Computed values

* LuScO2 (lutetium scandium oxide) (space group R-3m, No. 166): MS-B86bl formation energy -2.81 eV atom⁻¹
* W2TaNbC4 (tungsten tantalum niobium carbide) (space group Pmmm, No. 47), at the lattice parameters of Ti2TaNbC4: PBEsol+DMFT largest paramagnetic-state d-shell local moment at long times 0.017 Bohr magnetons, largest instantaneous d-electron local moment 1.645 Bohr magnetons, quasiparticle mass renormalization 1.013
* Ba2AuP (barium gold phosphide) (space group R-3m, No. 166): PBEsol+D3 mean atomic volume 34.3 A^3/atom
* intermetallic LaSn2 (space group P-3m1, No. 164): DFT (PBEsol) computed band-gap energy 0.00 eV
* Zn2SiS4 (space group Fd-3m, No. 227): hybrid DFT (HSE06) computed band-gap energy 1.79 eV
* Ta2NbTi3C3 (tantalum niobium titanium carbide) (space group P3m1, No. 156): DFT (r2SCAN) formation energy -0.70 eV atom⁻¹
* intermetallic Co2CuAl (space group Fmmm, No. 69): PBEsol+SOC net spin moment 0.52 μB/atom
* GaB2P2Sb (space group P3m1, No. 156): DFT-LDA mean atomic volume 16.3 A^3/atom